Simulation summary

Compound & Space group & Case & Method & Result \\
\hline
ordered CsO$_{3}$Br$_{0.5}$Cl$_{0.5}$ & Cm & (010) slab, 6.4 Å film & GGA-PBEsol & E$_{surf}$ 0.15 J m⁻² \\
ordered Sn$_{0.5}$Ge$_{0.5}$Sb$_{2}$Te$_{4}$ & - & lead dopant on an antimony site (site 3 of 4) in a sheet, 12.5% Pb & DFT-LDA & z$_{max}$ − z$_{min}$ of the atomic positions 11.02 angstrom; average bond length at the dopant site (6 nearest neighbors) 3.133 angstrom; areal strain based on area per atom 0.129 % \\